Calculated properties

Task: estimate the DD-PBE0 on HSE06 geometries result for the W_In-V_Ga associate in monoclinic InGaZnO4 (P2/m) (Ga and Zn ordered in rows, charge +1, spin 1/2, on the In site with 6 O at a mean 2.19 Å, about C1 symmetry, nucleus: W with 7 O at 1.79 to 2.41 Å, part of the defect, 4.52 Å from the atom with the most spin) (remark: transition-metal guests' couplings missed their lab check; not fully relaxed; the PAW potential made test molecules' isotropic parts too large; the isotropic part lacks core polarization).
Answer: A_iso(¹⁸³W) -0.08 MHz

Q: What does PBEsol on HSE06 geometries give for a W_i center in baddeleyite-type HfO2 (charge -3, spin 1/2, about C1 symmetry, nucleus: W with 4 O at 2.09 to 2.23 Å and 6 Hf at 2.57 to 2.75 Å, part of the defect and with the most spin) (remark: transition-metal guests' couplings missed their lab check; this charge is never the stable one; much of the isotropic part may be the PAW potential's error; the PAW potential made test molecules' isotropic parts too large; the orbital term is left out, and may be large; the isotropic part lacks core polarization)?
A: The A_iso(¹⁸³W) is 349 MHz.

Q: What does DD-PBE0 on HSE06 geometries give for a W_Si center in 4H-SiC (4H polytype, charge +1, spin 1/2, on the quasi-cubic site of Si, about Cs symmetry, nucleus: W with 4 C at 1.98 to 2.01 Å, part of the defect and with the most spin) (remark: transition-metal guests' couplings missed their lab check; much of the isotropic part may be the PAW potential's error; the PAW potential made test molecules' isotropic parts too large; the orbital term is left out, and may be large; the isotropic part lacks core polarization)?
A: The A_iso(¹⁸³W) is -99.8 MHz.

Task: estimate the PBEsol on HSE06 geometries result for W on Si's site in diamond cubic Si (Fd-3m) (charge 0, spin 1, about Td symmetry, nucleus: W with 4 Si at 2.44 to 2.45 Å, part of the defect and with the most spin) (remark: transition-metal guests' couplings missed their lab check; much of the isotropic part may be the PAW potential's error; the PAW potential made test molecules' isotropic parts too large; the orbital term is left out, and may be large; the isotropic part lacks core polarization).
Answer: A_iso(¹⁸³W) -15.4 MHz